Simulation summary

We ran HSE06 on Ba_Hf–Ta_Hf in baddeleyite-type hafnium(IV) oxide (charge 0, spin 1/2, about C1 symmetry, nucleus: Hf with 7 O at 1.97 to 2.45 Å, 2.27 Å from the atom with the most spin) (remark: this charge is never the stable one; the isotropic part lacks core polarization) and found that its smallest-magnitude principal value of the ¹⁷⁷Hf hyperfine tensor is -20.4 MHz, its ¹⁷⁷Hf principal hyperfine coupling constant (middle by magnitude) is -21.4 MHz and its ¹⁷⁷Hf HFC principal value A_ii (greatest in magnitude) is -22.7 MHz.